Calculations on holes in BiBa2O4 in P1, No. 1 with r²SCAN + SOC (remark: The undoped crystal's own electrons and holes change the coefficient by 10 μV/K or more up to 10¹⁹ per cm³ at 300 K, up to 10²⁰ at 600 K and up to 10²⁰ at 900 K, and the second set's often at heavier doping and lower temperature too. Those values, of which some even have their sign reversed, hang on the gap, and on giving electrons and holes the same relaxation time. r2SCAN usually makes a gap too narrow. HSE06 gives these bands a gap of 0.59 eV) yield a maximum S²σ/τ at room temperature of 8.3 ×10¹⁰ W/(m K² s), a maximum S²σ/τ at 600 K of 15 ×10¹⁰ W/(m K² s) and a maximum S²σ/τ at 900 K of 18 ×10¹⁰ W/(m K² s).
Calculations on HgAg2SiS4 in Pmn2_1, No. 31 with r²SCAN + SOC (remark: The undoped crystal's own electrons and holes change the coefficient by 10 μV/K or more up to 10¹⁸ per cm³ at 900 K, and the second set's often at heavier doping and lower temperature too. Those values hang on the gap, and on giving electrons and holes the same relaxation time. r2SCAN usually makes a gap too narrow. HSE06 gives these bands a gap of 1.65 eV) yield an intrinsic a-axis conductivity per unit relaxation time (σa/τ) at T = 600 K of 0.00057 ×10¹⁸ per Ω m s, an intrinsic a-axis conductivity per unit relaxation time (σa/τ) at T = 900 K of 0.022 ×10¹⁸ per Ω m s, an intrinsic electrical conductivity in the b direction divided by the relaxation time at 600 K of 0.00035 ×10¹⁸ per Ω m s, an intrinsic electrical conductivity in the b direction divided by the relaxation time at 900 K of 0.013 ×10¹⁸ per Ω m s, an intrinsic c-axis conductivity normalised by the relaxation time τ at 600 K of 0.00041 ×10¹⁸ per Ω m s and an intrinsic c-axis conductivity normalised by the relaxation time τ at 900 K of 0.016 ×10¹⁸ per Ω m s.